According to DFT (PBEsol), Co$_{2}$NiAl$_{3}$ (space group P4/mmm, no. 123) has a formation energy of -0.64 eV atom⁻¹.
At the r2SCAN+rVV10 level, NiCu6 (space group C2/m) shows a theoretical band gap E$_{g}$ of 0.00 eV.